Relaxed structures from a DFT study of interstitial Si near the interface of SiO2 on Si3N4

They can include metastable forms and reference structures, such as a clean host or a free molecule. Learned potentials proposed many of the starting structures, and made any amorphous part.

A periodic cell (H11N81O75Si98, charge +1, net moment 1 μB), relaxed in r2SCAN:
265
Lattice="11.3 0 0 0 11.3 0 0.0291 0.0511 25.4063" pbc="T T T"
O 6.3 10.152 0.119
Si 6.869 8.632 0.226
N 1.794 6.48 0.322
Si 3.211 9.741 0.288
O 10.5 10.598 0.305
O 8.993 5.903 0.366
N 10.717 7.873 0.409
Si 9.63 2.265 0.666
O 4.984 5.938 0.785
N 4.183 8.377 0.799
O 11.082 2.96 0.92
N 1.669 9.276 0.852
Si 1.15 2.027 1.04
Si 6.116 4.815 1.071
N 3.772 11.161 1.065
N 8.3 3.109 1.27
Si 3.474 3.842 1.309
Si 5.507 10.927 1.258
Si 10.009 6.627 1.392
N 6.263 1.055 1.596
O 2.55 2.554 1.662
N 5.083 3.528 1.713
N 9.261 0.88 1.814
N 6.626 7.98 1.818
Si 1.528 6.146 1.943
Si 10.615 11.135 1.863
N 11.207 5.521 1.983
Si 7.772 1.607 2.053
N 0.669 0.895 2.202
N 2.72 4.981 2.325
N 7.104 5.295 2.421
Si 5.027 8.432 2.356
Si 1.297 9.198 2.547
Si 5.516 2.171 2.704
Si 8.034 3.905 2.779
N 10.977 9.78 2.839
N 5.202 10.072 2.782
Si 7.393 6.938 2.935
N 9.15 7.115 2.89
H 10.263 9.062 2.926
Si 3.751 11.031 2.855
N 1.476 7.553 3.064
N 7.075 2.558 3.396
Si 10.983 4.624 3.427
H 3.62 6.908 3.461
N 2.376 10.194 3.48
N 4.297 1.278 3.607
N 0.88 3.437 3.728
N 9.494 3.858 3.711
N 4.401 7.507 3.68
Si 0.7 1.709 3.805
Si 2.384 4.258 3.833
H 9.704 1.831 4.057
N 10.463 1.294 4.444
Si 9.657 6.717 4.521
N 11.161 5.998 4.63
N 6.83 7.386 4.577
N 2.411 5.676 4.732
Si 1.337 6.926 4.712
N 1.945 1.146 4.886
N 3.441 3.537 4.973
Si 3.509 1.874 5.064
N 8.442 5.547 5.12
Si 5.243 7.225 5.144
Si 1.881 10.717 5.058
H 7.433 2.458 5.161
Si 9.048 4.012 5.429
N 0.324 10.401 5.656
Si 10.293 0.307 5.763
N 9.272 7.77 5.847
N 8.084 2.695 5.926
Si 7.788 6.843 5.914
Si 3.309 4.991 5.952
N 4.86 5.69 6.021
N 1.849 7.69 6.22
N 3.053 10.129 6.2
H 10.892 4.958 6.337
H 5.531 10.704 6.324
N 8.942 10.66 6.256
N 10.206 4.267 6.625
N 5.066 8.294 6.555
N 4.15 1.544 6.651
Si 3.347 8.52 6.787
Si 9.313 9.064 6.891
Si 4.257 11.132 6.889
N 10.729 0.836 7.316
N 2.3 5.149 7.388
Si 5.8 5.29 7.417
N 7.01 6.572 7.399
Si 0.364 10.624 7.359
Si 7.474 2.498 7.502
N 6.063 3.557 7.591
Si 1.84 6.775 7.744
Si 8.014 10.889 7.706
N 6.823 0.841 7.826
Si 6.328 8.15 7.839
N 7.701 9.171 7.759
Si 4.646 2.59 8.018
N 10.766 9.281 7.959
N 1.64 0.188 8.123
Si 10.271 3.784 8.223
N 0.604 3.14 8.281
N 3.176 7.687 8.326
Si 0.544 1.476 8.405
N 8.922 2.713 8.486
N 4.229 10.82 8.629
Si 1.98 4.04 8.655
N 3.293 3.078 8.931
N 4.943 5.568 8.86
N 0.599 6.941 8.954
Si 5.663 0.374 9.057
N 8.824 11.177 9.207
Si 0.255 8.595 9.304
Si 4.306 7.029 9.448
Si 2.596 10.959 9.416
N 5.617 8.207 9.478
Si 9.417 1.479 9.575
N 5.157 1.868 9.575
N 10.239 4.834 9.582
H 5.317 5.005 9.616
N 1.714 9.537 9.876
N 11.085 1.242 9.964
H 9.36 4.874 10.077
N 1.722 4.816 10.188
Si 0.258 5.723 10.209
Si 3.658 2.226 10.481
N 6.339 10.847 10.457
N 2.392 0.984 10.63
Si 8.068 11.24 10.709
N 10.911 8.692 10.895
Si 5.827 9.165 10.873
N 8.488 1.622 11.003
N 3.882 6.5 11.047
H 8.795 7.062 11.044
Si 0.665 0.866 11.366
Si 2.951 5.003 11.366
Si 1.183 9.217 11.475
Si 5.566 0.91 11.672
N 3.717 3.463 11.755
N 11.166 6.249 11.842
Si 9.982 7.544 11.764
O 7.06 8.826 11.902
N 4.476 9.187 11.983
Si 3.76 7.622 12.345
N 0.944 10.684 12.287
N 8.683 10.816 12.271
N 2.038 8.012 12.423
Si 9.111 1.224 12.529
N 10.803 1.624 12.612
O 2.249 5.416 12.789
Si 1.15 6.599 12.942
O 5.641 4.718 12.961
Si 7.488 9.93 13.052
N 6.066 11.115 13.137
Si 4.548 3.542 13.333
N 9.597 8.195 13.31
Si 4.557 10.22 13.422
H 10.227 8.952 13.559
O 3.214 11.085 13.641
O 8.082 1.653 13.755
N 4.669 7.042 13.773
Si 1.629 10.731 13.843
O 5.442 2.292 13.908
Si 6.034 5.957 13.927
O 7.47 6.762 13.857
Si 6.58 1.197 14.172
Si 0.13 1.919 14.157
O 1.249 3.071 14.178
O 0.803 6.849 14.518
Si 8.431 7.917 14.531
O 0.861 0.561 14.661
O 3.603 3.804 14.665
O 1.395 9.398 14.69
N 7.567 9.42 14.681
N 4.866 9.526 14.966
O 10.295 2.272 15.231
O 6.256 5.17 15.335
Si 4.504 7.886 15.276
Si 2.254 3.297 15.448
Si 1.479 7.993 15.472
O 6.468 0.458 15.6
Si 6.308 10.117 15.734
O 3.016 7.63 15.81
O 9.124 7.735 15.967
O 2.432 1.864 16.245
O 5.615 7.377 16.359
O 1.51 4.353 16.474
Si 6.337 5.955 16.745
Si 10.255 2.011 16.828
O 10.481 5.759 16.838
O 0.795 8.198 16.908
O 8.753 1.56 17.141
O 0.086 0.955 17.261
Si 9.306 6.777 17.264
O 6.168 9.872 17.326
Si 1.692 0.878 17.37
Si 0.208 4.662 17.442
O 7.817 6.114 17.38
O 1.966 10.551 17.453
O 10.598 3.351 17.632
O 5.455 5.095 17.739
Si 1.213 9.241 18.103
O 4.684 2.758 18.361
Si 7.977 1.771 18.539
O 7.272 3.231 18.582
O 6.845 0.672 18.685
O 2.262 1.542 18.735
Si 5.793 3.881 18.74
O 9.683 7.512 18.666
O 11.091 9.714 18.727
Si 5.838 10.743 18.674
O 4.38 0.133 18.776
O 0.608 5.15 18.911
Si 3.827 1.62 19.139
O 2.098 8.398 19.192
Si 9.986 8.854 19.55
O 9.062 1.477 19.688
O 8.561 9.575 19.777
O 6.034 9.839 20.002
O 5.734 4.601 20.176
O 3.846 6.558 20.195
Si 0.752 4.988 20.516
Si 2.522 7.472 20.481
O 3.933 2.109 20.671
O 1.849 3.813 20.709
Si 7.394 9.842 20.891
O 1.335 6.449 20.958
O 10.626 8.75 21.047
Si 4.843 5.609 21.079
Si 8.987 0.997 21.234
O 10.663 4.562 21.292
Si 3.139 3.244 21.506
O 7.689 11.332 21.508
O 10.264 0.075 21.589
O 2.911 8.469 21.707
O 8.963 2.423 22.004
O 3.993 4.546 21.969
O 5.807 6.537 21.961
O 7.309 8.707 22.037
Si 10.858 9.971 22.125
O 1.137 10.276 22.35
Si 10.045 3.556 22.452
O 2.662 2.454 22.806
Si 6.821 7.394 22.875
Si 2.202 9.214 22.945
O 11.282 2.67 22.976
O 8.1 6.474 23.273
O 10.135 9.475 23.479
Si 1.401 2.93 23.664
O 9.336 4.316 23.702
O 1.442 4.615 23.726
O 1.279 8.152 23.763
O 3.673 6.551 23.983
O 3.23 9.834 24.045
Si 8.33 5.355 24.434
N 6.11 7.783 24.385
Si 2.533 5.507 24.553
H 9.537 1.816 24.707
O 1.496 1.871 24.891
O 6.909 4.771 25.009
Si 4.694 7.174 25.118
Si 9.958 9.277 25.067
O 3.349 4.244 25.166
O 8.441 8.89 25.335
Si 1.071 7.997 25.354

A periodic cell (H11N81O75Si98, charge +2), relaxed in r2SCAN:
265
Lattice="11.3 0 0 0 11.3 0 0.0291 0.0511 25.4063" pbc="T T T"
O 6.297 10.139 0.126
Si 6.867 8.62 0.231
N 1.788 6.464 0.313
Si 3.207 9.726 0.291
O 10.496 10.585 0.321
O 8.979 5.9 0.364
N 10.715 7.861 0.411
Si 9.625 2.244 0.674
O 4.98 5.923 0.782
N 4.177 8.361 0.802
O 11.074 2.942 0.934
N 1.664 9.263 0.853
Si 1.143 2.009 1.044
Si 6.112 4.798 1.063
N 3.766 11.144 1.073
N 8.288 3.085 1.266
Si 3.471 3.82 1.299
Si 5.5 10.907 1.265
Si 10.006 6.611 1.386
N 6.254 1.034 1.606
O 2.548 2.532 1.66
N 5.077 3.509 1.711
N 9.259 0.866 1.841
N 6.622 7.962 1.82
Si 1.522 6.121 1.93
Si 10.612 11.116 1.877
N 11.2 5.498 1.977
Si 7.763 1.586 2.058
N 0.664 0.88 2.216
N 2.714 4.957 2.317
N 7.1 5.274 2.416
Si 5.022 8.41 2.355
Si 1.292 9.179 2.546
Si 5.508 2.155 2.706
Si 8.028 3.884 2.772
N 5.194 10.048 2.79
Si 7.394 6.915 2.925
N 9.149 7.095 2.887
H 10.263 9.041 2.924
N 10.975 9.763 2.86
Si 3.745 11.009 2.858
N 1.471 7.53 3.051
N 7.066 2.542 3.399
Si 10.975 4.597 3.418
H 3.628 6.863 3.446
N 2.371 10.172 3.488
N 4.291 1.256 3.62
N 0.878 3.417 3.732
N 9.488 3.826 3.706
N 4.396 7.475 3.678
Si 0.699 1.692 3.815
Si 2.382 4.233 3.825
H 9.682 1.694 4.023
N 10.475 1.28 4.486
Si 9.655 6.696 4.515
N 11.16 5.973 4.627
N 6.831 7.346 4.572
N 2.42 5.658 4.719
Si 1.333 6.9 4.686
N 1.938 1.123 4.907
N 3.426 3.505 4.985
Si 3.502 1.843 5.075
N 8.454 5.52 5.121
Si 5.249 7.178 5.129
Si 1.889 10.692 5.066
H 7.385 2.458 5.156
Si 9.034 3.975 5.418
N 0.353 10.367 5.712
Si 10.324 0.281 5.795
N 9.255 7.759 5.832
N 8.021 2.698 5.934
Si 3.309 4.966 5.935
Si 7.784 6.802 5.91
N 4.867 5.642 6.025
H 5.631 10.711 6.076
N 1.835 7.681 6.191
N 3.08 10.109 6.202
H 10.903 4.896 6.301
N 8.937 10.688 6.286
N 5.073 8.261 6.53
N 10.205 4.224 6.609
N 4.159 1.473 6.666
Si 3.356 8.479 6.736
Si 4.401 11.057 6.782
Si 9.275 9.065 6.859
N 10.81 0.807 7.342
N 2.279 5.154 7.352
Si 5.777 5.237 7.436
N 7 6.521 7.399
Si 0.385 10.588 7.418
Si 7.434 2.467 7.511
N 6.014 3.487 7.684
Si 1.812 6.766 7.702
N 7.69 9.151 7.738
Si 7.988 10.878 7.743
Si 6.332 8.111 7.825
N 6.775 0.835 7.914
N 10.723 9.248 7.943
Si 4.621 2.469 8.054
Si 10.256 3.753 8.204
N 1.666 0.122 8.319
N 0.609 3.13 8.263
N 3.172 7.652 8.284
Si 0.581 1.466 8.434
N 8.901 2.697 8.46
N 4.374 10.627 8.49
Si 1.949 4.075 8.611
N 3.254 3.097 8.873
N 4.895 5.516 8.867
N 0.524 6.849 8.895
Si 5.656 0.286 9.194
Si 0.155 8.481 9.243
Si 2.792 10.509 9.229
N 8.879 11.173 9.194
Si 4.304 7.005 9.415
N 5.637 8.116 9.463
Si 9.36 1.489 9.565
N 10.214 4.761 9.608
H 5.298 4.985 9.633
N 4.94 1.703 9.717
N 1.688 9.276 9.762
N 11.043 1.355 9.971
H 9.344 4.745 10.122
N 1.717 4.816 10.179
Si 0.221 5.675 10.204
N 6.474 10.623 10.31
Si 3.582 2.508 10.447
Si 8.052 11.187 10.677
Si 5.933 9.091 10.83
N 10.848 8.666 10.873
N 8.393 1.604 10.972
N 3.85 6.554 11.023
H 8.756 7.005 11.085
N 2.229 1.59 11.212
Si 2.941 5.1 11.344
Si 0.513 1.218 11.417
Si 1.139 9.101 11.361
Si 2.794 11.305 11.443
N 3.846 3.673 11.679
N 11.155 6.245 11.842
Si 9.936 7.515 11.791
N 4.517 9.152 11.923
O 7.087 8.744 11.954
N 1.179 10.738 12.079
N 8.727 10.8 12.248
Si 3.771 7.633 12.337
N 2.022 8.035 12.405
Si 8.998 1.227 12.5
N 10.693 1.676 12.649
O 2.241 5.451 12.786
Si 1.132 6.619 12.942
O 5.735 4.764 13.002
Si 7.494 9.945 13.027
N 6.129 11.075 13.033
O 3.294 11.109 13.211
Si 4.589 3.621 13.266
N 9.604 8.192 13.334
Si 4.742 10.173 13.32
O 5.346 2.226 13.544
H 10.218 8.971 13.544
O 7.994 1.7 13.695
N 4.673 7.077 13.777
Si 1.678 10.727 13.773
Si 6.476 1.177 13.973
Si 6.056 6 13.983
O 7.491 6.792 13.958
Si 0.095 1.961 14.167
O 1.204 3.113 14.185
O 0.911 0.577 14.508
O 0.816 6.918 14.515
O 3.616 3.788 14.6
Si 8.441 7.978 14.585
O 1.589 9.438 14.652
N 7.564 9.472 14.685
N 4.808 9.596 14.921
O 10.254 2.2 15.237
Si 4.513 7.935 15.277
Si 2.27 3.317 15.423
O 6.196 5.211 15.395
O 6.348 0.566 15.479
Si 1.525 8.021 15.484
Si 6.284 10.229 15.681
O 3.042 7.635 15.845
O 9.185 7.822 15.997
O 2.427 1.855 16.18
O 5.644 7.462 16.351
O 1.545 4.372 16.46
Si 10.247 2.003 16.847
O 10.518 5.794 16.825
Si 6.347 6.03 16.781
O 0.792 8.302 16.867
O 0.107 0.956 17.225
O 8.749 1.568 17.171
Si 9.35 6.822 17.269
O 6.139 9.991 17.269
Si 1.713 0.912 17.371
Si 0.232 4.681 17.43
O 7.851 6.175 17.352
O 1.993 10.59 17.47
O 10.619 3.367 17.584
O 5.486 5.208 17.82
Si 1.22 9.286 18.119
O 4.696 2.83 18.345
Si 7.972 1.818 18.566
O 7.287 3.289 18.587
O 6.824 0.739 18.708
O 2.274 1.634 18.699
O 9.735 7.527 18.679
O 11.1 9.753 18.738
Si 5.825 10.805 18.659
O 4.368 0.195 18.762
Si 5.808 3.94 18.766
O 0.617 5.143 18.905
Si 3.84 1.691 19.126
O 2.093 8.397 19.172
Si 10 8.878 19.565
O 9.062 1.507 19.703
O 8.562 9.578 19.769
O 6.035 9.86 19.954
O 5.727 4.6 20.224
O 3.829 6.558 20.203
Si 0.742 4.993 20.518
Si 2.508 7.478 20.48
O 3.94 2.152 20.662
O 1.842 3.824 20.717
O 1.312 6.463 20.947
Si 7.382 9.851 20.871
Si 4.825 5.619 21.105
O 10.637 8.774 21.057
Si 8.974 1.008 21.247
O 10.651 4.56 21.284
Si 3.129 3.259 21.52
O 7.674 11.339 21.491
O 10.25 0.087 21.602
O 2.888 8.486 21.696
O 8.942 2.431 22.02
O 3.969 4.563 21.997
O 5.786 6.557 21.97
O 7.287 8.717 22.018
Si 10.853 9.989 22.145
O 1.13 10.297 22.375
Si 10.037 3.559 22.454
O 2.65 2.439 22.8
Si 6.814 7.405 22.873
Si 2.193 9.221 22.949
O 11.271 2.664 22.97
O 8.091 6.479 23.265
O 10.125 9.479 23.489
Si 1.39 2.915 23.662
O 9.339 4.324 23.703
O 1.436 4.601 23.723
O 1.273 8.15 23.761
O 3.669 6.543 23.981
O 3.231 9.825 24.049
Si 8.321 5.357 24.426
N 6.107 7.779 24.387
Si 2.532 5.492 24.545
H 9.54 1.786 24.718
O 1.481 1.858 24.892
O 6.905 4.761 25.002
Si 4.692 7.162 25.116
Si 9.954 9.267 25.075
O 3.346 4.227 25.158
O 8.439 8.879 25.347
Si 1.068 7.983 25.35

A periodic cell (H11N81O75Si98, charge +2), relaxed in r2SCAN:
265
Lattice="11.3 0 0 0 11.3 0 0.0291 0.0511 25.4063" pbc="T T T"
O 6.291 10.128 0.115
Si 6.866 8.611 0.221
N 1.786 6.467 0.318
Si 3.203 9.719 0.282
O 10.502 10.581 0.318
O 8.977 5.9 0.376
N 10.712 7.865 0.423
Si 9.631 2.249 0.671
O 4.977 5.925 0.787
N 4.178 8.357 0.796
O 11.078 2.947 0.943
N 1.667 9.26 0.87
Si 1.148 2.014 1.044
Si 6.113 4.806 1.066
N 3.763 11.136 1.065
N 8.294 3.084 1.272
Si 3.472 3.832 1.297
Si 5.501 10.903 1.252
Si 10.004 6.616 1.394
N 6.266 1.03 1.583
O 2.544 2.549 1.67
N 5.08 3.513 1.703
N 9.268 0.865 1.838
N 6.626 7.957 1.819
Si 1.524 6.133 1.935
Si 10.618 11.113 1.871
N 11.204 5.509 1.986
Si 7.773 1.579 2.052
N 0.669 0.88 2.216
N 2.72 4.973 2.32
Si 5.025 8.406 2.344
N 7.097 5.274 2.432
Si 1.296 9.18 2.562
Si 5.516 2.153 2.672
Si 8.026 3.881 2.775
N 5.197 10.045 2.782
Si 3.743 10.991 2.842
Si 7.396 6.918 2.932
N 9.15 7.089 2.909
H 10.266 9.046 2.933
N 10.979 9.768 2.866
N 1.476 7.533 3.071
N 7.066 2.531 3.4
Si 10.976 4.61 3.422
H 3.639 6.862 3.448
N 2.379 10.165 3.522
N 4.288 1.251 3.556
N 0.875 3.423 3.735
N 9.486 3.846 3.712
N 4.404 7.479 3.677
Si 0.683 1.695 3.806
Si 2.379 4.242 3.815
H 9.678 1.739 4.017
N 10.455 1.297 4.479
Si 9.663 6.706 4.539
N 11.164 5.979 4.643
N 6.84 7.349 4.585
N 2.409 5.649 4.736
Si 1.339 6.904 4.706
N 1.934 1.135 4.891
N 3.459 3.513 4.943
Si 3.494 1.847 4.963
Si 5.251 7.206 5.132
Si 1.883 10.708 5.093
H 7.428 2.446 5.152
N 8.478 5.525 5.185
Si 9.071 3.978 5.427
N 0.32 10.423 5.709
Si 10.274 0.32 5.803
N 8.073 2.675 5.932
Si 3.325 4.966 5.928
Si 7.795 6.827 5.93
N 9.265 7.78 5.854
N 4.877 5.658 6.021
N 1.862 7.657 6.221
H 10.974 4.829 6.288
N 3.067 10.135 6.276
N 8.901 10.695 6.297
N 4.178 1.506 6.536
N 5.065 8.268 6.547
N 10.276 4.157 6.601
H 5.566 10.666 6.555
Si 3.35 8.489 6.789
Si 9.289 9.076 6.899
Si 4.256 11.135 6.995
N 10.704 0.848 7.371
N 2.365 5.091 7.402
Si 5.786 5.306 7.437
N 7.01 6.551 7.419
Si 0.347 10.619 7.407
Si 7.494 2.493 7.507
N 6.06 3.53 7.623
Si 4.635 2.591 7.745
Si 1.862 6.733 7.743
N 7.676 9.155 7.748
Si 7.932 10.875 7.742
Si 6.314 8.126 7.853
N 6.776 0.93 8.013
N 10.757 9.265 7.976
N 1.627 0.193 8.171
Si 10.337 3.765 8.221
N 0.683 3.111 8.314
N 3.184 7.656 8.326
Si 0.54 1.465 8.444
N 8.922 2.731 8.509
Si 2.092 3.971 8.669
N 4.195 11.1 8.765
N 3.458 2.936 8.916
N 4.912 5.515 8.875
N 0.634 6.919 8.961
N 8.872 11.132 9.177
Si 0.27 8.575 9.309
Si 5.682 0.422 9.356
Si 9.412 1.418 9.505
Si 4.296 6.996 9.462
N 5.603 8.136 9.466
Si 2.567 11.012 9.495
N 10.302 4.792 9.582
H 5.352 5.004 9.636
H 9.386 5.025 9.944
N 1.725 9.551 9.889
N 11.049 1.247 10.006
N 1.794 4.769 10.174
Si 0.318 5.692 10.209
N 6.495 10.56 10.249
N 5.39 1.792 10.353
Si 3.677 2.274 10.562
N 2.409 1.045 10.708
Si 8.058 11.049 10.651
N 8.272 1.573 10.927
Si 6.804 2.787 10.86
N 10.919 8.671 10.893
Si 5.868 9.092 10.863
H 8.825 7.012 11.039
N 3.88 6.5 11.064
Si 0.625 0.878 11.42
Si 2.963 5.032 11.401
Si 1.178 9.216 11.485
N 3.696 3.498 11.781
N 11.209 6.228 11.83
Si 10 7.51 11.772
O 7.079 8.751 11.931
N 4.483 9.179 11.926
N 8.721 10.777 12.211
N 0.931 10.69 12.283
Si 3.768 7.649 12.352
N 2.041 8.022 12.417
Si 9.057 1.174 12.503
N 10.729 1.633 12.595
O 2.252 5.423 12.815
O 5.581 4.767 13.001
Si 1.162 6.616 12.962
Si 7.446 9.944 13.023
N 6.1 11.083 13.023
N 9.624 8.15 13.317
Si 4.617 10.255 13.333
Si 4.511 3.574 13.354
O 3.255 11.127 13.518
O 7.996 1.687 13.623
O 5.405 2.261 13.616
H 10.255 8.91 13.562
N 4.649 7.081 13.785
Si 1.688 10.761 13.818
O 7.455 6.777 13.898
Si 6.485 1.145 13.994
Si 6.008 5.998 13.968
Si 0.076 1.923 14.156
O 1.167 3.104 14.202
O 0.824 6.891 14.528
Si 8.431 7.944 14.538
O 0.883 0.592 14.596
O 3.577 3.75 14.684
O 1.482 9.438 14.683
N 7.593 9.461 14.658
N 4.865 9.573 14.912
O 10.207 2.185 15.209
Si 4.505 7.95 15.28
O 6.203 5.192 15.365
O 6.412 0.534 15.491
Si 2.205 3.289 15.465
Si 1.504 8.036 15.485
Si 6.303 10.19 15.674
O 3.031 7.668 15.849
O 9.127 7.772 15.974
O 2.39 1.855 16.242
O 5.626 7.431 16.351
O 1.494 4.361 16.486
Si 10.207 1.984 16.821
O 10.474 5.78 16.832
Si 6.318 5.999 16.765
O 0.777 8.243 16.894
O 0.059 0.949 17.249
O 8.715 1.535 17.163
Si 9.3 6.8 17.263
O 6.169 9.964 17.271
Si 1.664 0.885 17.389
Si 0.175 4.663 17.436
O 7.81 6.14 17.371
O 1.952 10.565 17.476
O 10.554 3.353 17.566
O 5.439 5.158 17.777
Si 1.195 9.254 18.117
O 4.656 2.793 18.346
Si 7.945 1.798 18.556
O 7.252 3.264 18.564
Si 5.815 10.776 18.65
O 4.352 0.158 18.748
O 6.802 0.719 18.731
O 2.236 1.574 18.737
Si 5.771 3.908 18.739
O 9.681 7.519 18.67
O 11.077 9.728 18.743
O 0.558 5.113 18.919
Si 3.809 1.646 19.125
O 2.074 8.387 19.19
Si 9.969 8.861 19.556
O 9.032 1.513 19.708
O 8.543 9.582 19.77
O 6.013 9.84 19.957
O 5.708 4.587 20.195
O 3.822 6.55 20.206
Si 0.722 4.973 20.522
Si 2.494 7.461 20.479
O 3.923 2.118 20.662
O 1.824 3.804 20.722
Si 7.361 9.842 20.867
O 1.305 6.439 20.951
Si 4.818 5.599 21.09
O 10.601 8.752 21.055
Si 8.95 0.998 21.243
O 10.638 4.546 21.308
Si 3.121 3.237 21.508
O 7.654 11.326 21.501
O 10.23 0.076 21.597
O 2.877 8.46 21.707
O 8.93 2.412 22.039
O 3.964 4.543 21.986
O 5.788 6.521 21.972
O 7.275 8.702 22.015
Si 10.831 9.975 22.128
O 1.11 10.279 22.361
Si 10.025 3.54 22.464
O 2.647 2.435 22.805
Si 6.811 7.386 22.861
Si 2.176 9.212 22.941
O 11.261 2.649 22.989
O 8.095 6.473 23.271
O 10.115 9.472 23.487
Si 1.386 2.91 23.66
O 9.335 4.308 23.724
O 1.424 4.596 23.733
O 1.258 8.152 23.772
O 3.661 6.54 23.98
O 3.212 9.821 24.045
Si 8.325 5.354 24.431
N 6.108 7.765 24.383
Si 2.522 5.492 24.541
H 9.545 1.786 24.717
O 1.487 1.857 24.898
O 6.908 4.763 25.013
Si 4.69 7.156 25.107
Si 9.951 9.266 25.07
O 3.344 4.233 25.159
Si 1.063 7.987 25.359
O 8.439 8.88 25.359
